First-principles data

r2SCAN run on monoclinic ordered Ga0.25Al0.75N [Cc, no. 9] finished: energy relative to the Pm order = -0.433 meV/atom
HSE06 run on rhombohedral ScInO3 [R-3, no. 148] finished: theoretical band gap = 4.55 eV
PET-OMAD-S (machine-learned potential) run on trigonal Ga2InSbAs2 [P3m1, no. 156] finished: lowest optical phonon at the zone centre (negative if imaginary) = 38.80 cm⁻¹
HSE06@PBE run on MgB2SnO6 [R-3] finished: theoretical smallest direct gap = 5.885 eV